First-principles data

1. InSb5Te9 (space group P1, triclinic), neutral Te-site vacancy (site 3 of 9), 30-atom cell, μ_i = μ_i(pure element): HSE06+D3(BJ) (remark: doubtful: it includes the strain energy of another functional's geometry) ΔE_f 2.41 eV
2. RhPt2Cu8 (space group C2/m, monoclinic), neutral Rh on the Cu site (site 4 of 4), 33-atom cell, μ_i = μ_i(pure element): PET-OMat-S (machine-learned potential) ΔE_f 0.31 eV